{"compound": "In-Zn-O in the amorphous phase (In:Zn at. ratio 5:1)", "system": "O atom (bonded to 3 In at 2.05 to 2.11 Å), pristine, quenched model 2", "method": "r2SCAN meta-GGA", "remark": "such values missed their lab check; a learned potential made the glass", "¹⁷O quadrupolar coupling constant C_Q [MHz]": 5.41, "EFG tensor asymmetry": 0.17}